First-principles data

Q: What does r2SCAN-D4//ωB97X-D3(BJ) give for the gas-phase dissociative ionization e⁻ + WCl5(OiPr) → WCl5 + OiPr⁺ (rearranged) + 2 e⁻ (remark: not checked against measurements)?
A: The thermodynamic threshold (T = 0 K) is 8.77 eV.

Task: estimate the r2SCAN+rVV10 result for the reaction PhSH → SPh* + H* (by S-H scission, on the surface's metal atoms; PhSH = benzenethiol) on clean (100) surface of TiN (1.16 nm² supercell) (remark: a structure isn't fully relaxed).
Answer: Bader charge of the reacting Ti atom at the transition state 1.88 e, Bader charge of the reacting S atom at the transition state -0.19 e and Bader charge of the reacting H atom at the transition state -0.17 e

Q: What does transition-state theory on rev-vdW-DF2//r2SCAN+rVV10 give for the reaction [C4H10O3P]* + MoCl5 → Cl* + [C4H10O3P]MoCl4* at a full inhibitor layer of butylphosphonic acid (bound by BuPO3H2 → PC4H10O3* + ½ H2; 5.4 per nm²), less one molecule per cell, on bare W(110) slab (lateral cell area 1.48 nm², under 10 Pa of gas) (remark: not checked against measurements; from a constrained structure, not a true saddle; the adsorbed precursor is ionized, so this holds only at about one per cell; the product can fall back, so it assumes a further step that takes 1 s; the reference layer relaxed to a lower form; the top may be a constrained point on the way into the layer; with estimated vibrations)?
A: The log10 of the net rate per site in s⁻¹ at 250 °C, for this reaction in the absence of competing ones is 0.3, the log10 of the net rate per site in s⁻¹ at 400 °C, for this reaction in the absence of competing ones is -0.2 and the log10 of the net rate per site in s⁻¹ at 550 °C, for this reaction in the absence of competing ones is -1.3.

Task: estimate the ωB97M-V//PBE0-D3(BJ) result for the gas-phase reaction PtCl2(CO)2 → PtCl2(CO) + CO (remark: not checked against measurements).
Answer: ΔrH(298 K) 163.7 kJ/mol

Task: estimate the RPBE result for a lone Bi ad-atom on Ni(111) (remark: the same calculation in r2SCAN+rVV10 missed its lab check on barriers).
Answer: adatom migration barrier for hopping in the most favorable direction 0.060 eV

Q: What does HSE06-D3(BJ)//r2SCAN+rVV10 give for the reaction Zn(NMe2)2* → Zn vacancy + Zn(NMe2)2(g) at a top Zn atom (originally bonded to 4 F and 1 O) on fluorinated wurtzite ZnO (10-10) surface with an F coverage of 11.9 nm⁻² (1.34 nm² surface cell) (remark: not checked against measurements; the last uptake includes an O atom's return to its site; the surface is metastable, as it has a lower form)?
A: The desorption energy of the volatile etch product is 3.50 eV.

Q: What does optB88-vdW//rev-vdW-DF2 give for the (10-11) surface of Ti5Si3 (P63/mcm) (outer planes as cut: Ti/Si/Ti2/Si at depths of 0.0/0.1/0.7/1.2 Å) (remark: not checked against measurements)?
A: The work function φ is 3.90 eV.
Measurements on Ti5Si3 (P63/mcm) find a work function of 3.71 eV.

Q: What does rev-vdW-DF2 give for SiI2OC(CH3)(CHC(CH3)(O)) adsorption on Co/Si-terminated CoSi(100) (remark: this method missed its lab check; an adsorbate has partly split; some starts fell apart, so it may be short-lived)?
A: The formation energy relative to CH4(g), H2O(g), SiH4(g), HI(g) and H2(g) is 0.10 eV.

Q: What does r2SCAN+rVV10 give for the band of the antisymmetric B-H stretch of BH2 bonded to Ge (one mode per cell) at the reacting site after the step BH3(g) → BH2* + H* (at neighbouring atoms of two dimers in one row (bare Si and bare Ge)) on clean (2 × 1) Si(001) surface (cell area 2.4 nm²) (remark: not checked against measurements; this method's intensities are noisy on Si and Ge, and weak ones by twofold or more; the product may have lower forms)?
A: The infrared intensity per cell for polarization perpendicular to the surface is 3.5 km/mol.

Task: estimate the hybrid DFT (HSE06) result for substitutional N on the O site in amorphous In-Zn-O (In:Zn = 2:1) (at an O site with original In–O bond lengths of 2.04, 2.05 and 2.11 Å, EF at the CBM, referenced to ½N2 and ½O2) (remark: a learned potential made the glass; not checked against measurements, and a related check on crystals missed; one site in one model).
Answer: defect formation energy E^f[X^q] for q = -1 4.29 eV

Task: estimate the transition-state theory on RPBE result for a single Rh adatom on a pseudomorphic two-layer Co film on Rh(111) (remark: not checked against measurements; it's partly embedded in the top layer; the added element's arrangement is assumed; the prefactor is assumed, and may be tenfold off).
Answer: hop frequency per pathway in the easiest direction at 25 °C 4.8e+08 s⁻¹, hop frequency per pathway in the easiest direction at 100 °C 4.1e+09 s⁻¹, hop frequency per pathway in the easiest direction at 250 °C 5e+10 s⁻¹ and hop frequency per pathway in the easiest direction at 400 °C 2.1e+11 s⁻¹

Q: What does transition-state theory on ωB97M-V//PBE0-D3(BJ) with Lindemann falloff give for the gas-phase reaction SiH3CH3 → CH4 + SiH2 (remark: this method missed its lab check on main-group rates)?
A: The log10(k_uni/s⁻¹) at 300 °C, 100 Pa N2 buffer gas is -13.6.

Task: estimate the ωB97M-V//ωB97X-D3(BJ) result for the gas-phase dissociative ionization e⁻ + HfCl(OMe) → Hf(OMe)⁺ + Cl + 2 e⁻ (remark: not checked against measurements; the spin-orbit correction may lower a closed shell slightly too much).
Answer: thermodynamic threshold (T = 0 K) 11.35 eV

Q: What does DFT (r2SCAN) give for the 90° Shockley partial in GaP (F-43m) (Burgers vector 1/6⟨112⟩, line along ⟨110⟩, glide plane (111), core structure: glide set, with the single-period reconstruction, dipole array with cores 19 Å apart) (remark: not checked against measurements; the cell has little or no gap, so it may not be converged)?
A: The θ_min at the Ga core is 96 deg and the maximum bond angle at the Ga core is 136 deg.

Task: estimate the a collision-limit estimate on ωB97M(2)//PBE0-D3(BJ) result for the gas-phase reaction ScCl2(OtBu) → ScCl2 + OtBu (remark: not checked against measurements).
Answer: log10(k∞,max/s⁻¹) at 200 °C -37.4, log10(k∞,max/s⁻¹) at 300 °C -27.6 and log10(k∞,max/s⁻¹) at 400 °C -20.7

Q: What does ωB97M-V/SMD//B3LYP-D4 give for the aqueous cleavage of the Si-O bond of SiF3-OSi(OH)3 (a cluster model of SiO2) by H2PO4⁻ (3 further explicit waters, etchant at 1 mol/L, associative path) (remark: this method missed its lab check)?
A: The ΔE_elec(separated reactants → TS4, H transfer) is -68.3 kJ/mol, the E_rel of intermediate 4 (adduct, electronic energy, zero at isolated reactants) is -77.6 kJ/mol, the electronic energy of TS5 (Si–O bond cleavage) relative to the separated reactants is -68.0 kJ/mol and the relative electronic energy of the product complex (separated reactants set to zero) is -90.3 kJ/mol.

Task: estimate the DFT (r2SCAN) result for Cl substituting for Co at the coincidence interface of Si-terminated CoSi2(111) with N-terminated WC-type TaN(0001) (interfacial solute density of one atom per 0.86 nm², 7:12 surface cells in coincidence at 10.9°, TaN side strained by -2.2% and -2.2%) (remark: not checked against measurements; an idealized interface, with no sites tried inside the TaN; a lower structure may exist; the clean interface may be only metastable).
Answer: minimum segregation energy over all sites, relative to a substitutional site in bulk CoSi2 (negative if bound) -1.65 eV

Q: What does DFT (r2SCAN) give for a Ga atom (bonded to 5 O; 3.96 Å from the defect) at an O vacancy holding one H (charge +1; as H on metal; the missing O was bonded to 2 Ga and 1 Zn; nearest metals Ga at 1.9 Å, Ga at 2.0 Å, Ga at 3.2 Å, Ga at 3.3 Å and Zn at 3.5 Å) in amorphous Ga-Zn oxide (Ga:Zn = 5:1) (remark: not checked against measurements; a learned potential made the glass; without the cell's charged background, about 0.2 eV higher per unit of positive charge; with the core hole its sign may differ)?
A: The initial-state Ga 1s core-level binding energy shift relative to the Ga average in the defect-free film is 0.07 eV and the ΔEB(Ga 1s, initial state) with respect to the same site in the defect-free cell is -0.06 eV.

Task: estimate the B2GP-PLYP-D3(BJ)//ωB97X-D3(BJ) result for the gas-phase ion-pair formation e⁻ + IrH(CO) → Ir(CO)⁺ + H⁻ + e⁻ (remark: not checked against measurements; includes a large, rough spin-orbit shift).
Answer: thermodynamic threshold (T = 0 K) 10.95 eV

Q: What does transition-state theory on optB88-vdW//r2SCAN+rVV10 give for the reaction HfCp(NMe2)3 → C11H22HfN3* + H* (by C-H scission; HfCp(NMe2)3 = (cyclopentadienyl)tris(dimethylamido)hafnium) at a full inhibitor layer of ethanethiol (bound by EtSH → C2H5S* + ½ H2; 6.3 per nm²) on bare Ru(0001) slab (lateral cell area 1.57 nm², under 10 Pa of gas) (remark: not checked against measurements; a product has no bond to the surface, and might desorb; an unconfirmed saddle; assumes that the H is carried off; with estimated vibrations)?
A: The log10 of the net rate per site in s⁻¹ at 150 °C, for this reaction in the absence of competing ones is -29.9, the log10 of the net rate per site in s⁻¹ at 250 °C, for this reaction in the absence of competing ones is -25.5 and the log10 of the net rate per site in s⁻¹ at 350 °C, for this reaction in the absence of competing ones is -22.5.

Task: estimate the transition-state theory on r2SCAN+rVV10 result for one Xe atom in borophosphosilicate glass (Si28B6P4O75, B:P:Si = 3:2:14) (at the diffusion bottleneck of one supercell, ring containing 7 Si, 1 B, 3 P and 11 O, centred 2.22 Å from the nearest atom of the undistorted network, closest approach Xe···O 2.84 Å) (remark: not checked against measurements; the glass is a bond-switching model; uncertain by an order of magnitude or more; a real film may be far more permeable).
Answer: decadic logarithm of the gas permeability coefficient in mol·m⁻¹·s⁻¹·Pa⁻¹ for that cell at infinite dilution and 25 °C -40.6, decadic logarithm of the gas permeability coefficient in mol·m⁻¹·s⁻¹·Pa⁻¹ for that cell at infinite dilution and 200 °C -30.8, decadic logarithm of the gas permeability coefficient in mol·m⁻¹·s⁻¹·Pa⁻¹ for that cell at infinite dilution and 400 °C -25.8 and decadic logarithm of the gas permeability coefficient in mol·m⁻¹·s⁻¹·Pa⁻¹ for that cell at infinite dilution and 900 °C -20.7

Q: What does harmonic transition-state theory on r2SCAN+rVV10//rev-vdW-DF2 give for Al(CH3)3Cl(a) + Cu(a) → Al(CH3)2Cl(a) + Cu(CH3)(a) on θ-CuAl2(001) (Al-terminated) (remark: the same calculation in rev-vdW-DF2 missed its lab check on barriers; the surface itself rearranges; the saddle is only one stage's, and another may be higher; DFT didn't follow the whole path)?
A: The log10(kf/s⁻¹) at 200 °C, per site at unit coverages is 9.4, the log10(kf/s⁻¹) at 300 °C, per site at unit coverages is 10.0 and the log10(kf/s⁻¹) at 400 °C, per site at unit coverages is 10.5.

Task: estimate the r2SCAN ΔSCF on r2SCAN+rVV10 geometries result for an O atom (bonded to C and Si; O-C 1.41 Å, O-Si 1.69 Å) of intact adsorbed Si(OEt)4 on bare amorphous InGaZnO4 substrate (adsorbate coverage of 0.86 per nm²) (remark: not checked against measurements; one small patch, and a learned potential made the glass; at best metastable, as a reacted form is lower).
Answer: O 1s core-level shift relative to O bonded to C and Si in gas-phase TEOS -0.47 eV, initial-state part of the O 1s shift (relative to O bonded to C and Si in gaseous Si(OEt)4) 0.52 eV and final-state (screening) part of the O 1s shift (relative to O bonded to C and Si in gaseous Si(OEt)4) -0.99 eV

Task: estimate the r2SCAN-D4//ωB97X-D3(BJ) result for gaseous Ir(O2CH)2⁻ (singlet, anion of: bis(formato)iridium) (remark: a ground state's spin is unsure).
Answer: triplet energy relative to the singlet (without ZPE) 0.06 eV

Q: What does rev-vdW-DF2 give for substitutional As at the Ni site 0.3 Å below the Ni/Si-terminated NiSi(111) surface (lattice constants ordered b < a < c, arsenic displaced from the site upon relaxation) (remark: this method missed its lab check on pure metals)?
A: The As-for-Ni substitutional energy with μ(As) = E(AsH3, gas) − (3/2)E(H2, gas) and μ(Ni) = E(FM bulk Ni) per atom is -0.39 eV.

Q: What does hybrid DFT (HSE06) give for aluminum replacing hafnium in ferroelectric orthorhombic hafnium(IV) oxide (charge 0, spin 1/2, about C1 symmetry, nucleus: O with 3 Hf at 2.02 to 2.10 Å, 2.8 Å from the atom with the most spin) (remark: a lower, rearranged state exists; the electron may be partly the host's own)?
A: The p contribution to the site's PAW-sphere spin magnetisation is 0.014 electrons.

Q: What does HSE06 on r2SCAN+rVV10 geometries give for ZrO2 in the polar orthorhombic Pca2_1 structure with Gd replacing 3.12% and Sc replacing 3.12% of the cations, charge-balanced by vacancies on 1.56% of the O sites (fully relaxed, one Zr30GdScO63 SQS, uniform switching through the tetragonal P4_2/nmc structure) (remark: 4f levels left out)?
A: The theoretical band gap (at the transition state) is 5.22 eV.

Task: estimate the RPBE on rescaled rev-vdW-DF2 geometries result for the IrSi(011) slab with one C atom substituted at the Ir site 3.5 Å below its Si-terminated surface (lattice constants ordered b < a < c, carbon displaced from the site upon relaxation) (remark: the same calculation in rev-vdW-DF2 missed its lab check on pure metals; a whole plane shifted sideways, so it may depend on the slab's size).
Answer: C-on-Ir formation energy E_form (chemical potentials: gas-phase CH4 − 2 H2 for C, elemental solid for Ir) 4.50 eV

Task: estimate the hybrid DFT (HSE06) result for gold replacing silicon in GeSi3 (P-4m2) (ordered alloy, 2g site coordinated by 2 Si and 2 Ge (mean distance 2.38 Å), elemental reservoirs) (remark: not checked against measurements).
Answer: formation energy with the Fermi level at midgap 1.97 eV, preferred defect charge q with the electron chemical potential at mid-gap 0.00 e, defect formation energy at the valence band maximum (q = +1) 1.77 eV, defect formation energy at the valence band maximum (q = 0) 1.97 eV and defect formation energy at the valence band maximum (q = -1) 2.55 eV

Task: estimate the PBEsol on r2SCAN+rVV10 geometries result for substitutional Ga on the Zn site at the 180° domain wall lying in the (10-10) plane of wurtzite ZnO (IDB* (zigzag) domain wall, total defect charge q = +1, one per 101 Å² of wall area, no bowing or kinks during wall motion) (remark: not checked against measurements).
Answer: total barrier to moving the same area of domain wall with no defect present 1.460 eV

Task: estimate the hybrid DFT (HSE06) result for a silicon-on-hafnium antisite defect in hafnon (hafnium(IV) silicate) (global-minimum configuration found for each charge state) (remark: not checked against measurements).
Answer: Ω_rel for q = -1 with EF at the valence-band maximum 2.7 Å^3 and Ω_rel for q = -1 with EF at the conduction-band minimum -1.2 Å^3

Q: What does ωB97M-V/SMD//B3LYP-D4 with 12 explicit outer waters give for the reaction [Y(H2O)8]³⁺ + C5H7O2⁻ ⇌ [Y(C5H7O2)(H2O)6]²⁺ + 2 H2O in aqueous solution (ligand, in any protonation state: acetylacetonate) (remark: this method missed its lab check; the method's mean absolute error on like measurements is 1.8 log units)?
A: The log K for binding at 25 °C is 8.0 and the ΔG°_rxn(25 °C) is -45.5 kJ/mol.